DFT results

Crystal	Symmetry	Case	Method	Remark	Result	measured
FeTa3N6	Pcca	-	r2SCAN meta-GGA	-	net magnetic moment 0.0 μB/atom	-
W2RuSi3	P3	-	r2SCAN meta-GGA	-	volume 14 Å³/atom	-
Ba2AgO3	Immm	-	r2SCAN meta-GGA	-	bulk modulus 86 GPa	-
TiCoPd2	P4mm	double counting: fixed, bands: pbesol, kelvin: 600	PBEsol+DMFT at 600 K with a fixed double counting, paramagnetic	-	paramagnet's gap by DMFT 0.0 eV; mass enhancement by DMFT 1.86; electronic heat capacity coefficient γ by DMFT, per formula unit 22.9 mJ/(mol K²); paramagnet's largest lasting local moment along one axis by DMFT 0.93 μB; largest instantaneous local moment along one axis by DMFT 1.62 μB	-
Mn2PdAu	I4/mmm	-	r2SCAN meta-GGA	-	largest atomic moment 4.15 μB; magnetisation 0.00 T; size of the spin polarisation at Fermi level 0.00 %; lead of parallel spins over the best other order -106 meV per magnetic atom	-
Fe3N2S	Cmc21	-	r2SCAN meta-GGA	-	calculated band gap 0.1 eV	-
MgCN2	P63/mmc	-	r2SCAN+rVV10	-	formation energy -0.8 eV/atom	MgCN2 (R-3m): formation enthalpy -60.3 kcal/mol, or -0.654 eV/atom (298 K)
Fe2Pd3CuAl6	Immm	double counting: fixed, bands: pbesol, kelvin: 600	PBEsol+DMFT at 600 K with a fixed double counting	-	magnetic ions' share of the states at the poorer edge of the gap by DMFT, taken as 0 if there is no gap or a wide band sets it 0.00 %	-
In3C2F	Pnma	-	r2SCAN meta-GGA	-	formation energy 0.0 eV/atom	-
CoTeO4	P21/c	-	r2SCAN meta-GGA	-	density 6.24 g/cm³; energy above competing phases 22 meV/atom; cohesive energy 4.20 eV/atom	-
SrYPd2Bi3	P-4m2	-	r2SCAN meta-GGA	-	net magnetic moment 0.0 μB/atom	-
AuInO2	R-3m	-	r2SCAN meta-GGA	-	formation energy -1.2 eV/atom	-
YPO4	Pnma	-	r2SCAN meta-GGA	-	density 3.34 g/cm³; energy above competing phases 106 meV/atom; cohesive energy 6.34 eV/atom	YPO4 (xenotime (zircon type), I41/amd): density 4.307 g/cm³ (299 K, X-ray diffraction)
CuPtSe2	P42/mmc	-	r2SCAN+rVV10	-	volume 21 Å³/atom	-
CoNi5Si3	Amm2	-	r2SCAN meta-GGA	-	density 7.55 g/cm³; energy above competing phases 21 meV/atom; cohesive energy 5.14 eV/atom; states at Fermi level 0.34 per eV per atom	-
SmAgUO5	P212121	-	r2SCAN meta-GGA	4f levels left out	calculated least direct gap 1.33 eV	-
LaRu2	P63/mmc	-	r2SCAN meta-GGA	-	calculated band gap 0.0 eV	LaRu2 (Laves, Fd-3m): band gap 0 eV (a metal, no gap)
Cr2VO5	P2/c	-	r2SCAN+U	-	formation energy -2.4 eV/atom	-
La14Cr14O39 (100) surface	C2	-	r2SCAN+U	-	surface energy 1.4 J/m2	-
LaNiO2	C2/m	double counting: following, bands: r2scan, kelvin: 600	r2SCAN+DMFT at 600 K with no U on the anions	-	magnetic ions' share of the states at the poorer edge of the gap by DMFT, taken as 0 if there is no gap or a wide band sets it 54 %	-
KMgH3	Pm-3m	-	r2SCAN meta-GGA	-	shear modulus 35 GPa; Young's modulus 80 GPa	-
Zn3Mn5O8	I-43m	-	r2SCAN+U, by a search for non-collinear orders	-	net moment with spins free to turn 2.43 μB per formula unit	-
Al4Ge3	P-4m2	spin-paired calculation	r2SCAN meta-GGA	-	formation energy 0.0 eV/atom	-
AgInI2	P-421m	-	HSE06 hybrid DFT	-	calculated band gap 1.8 eV	-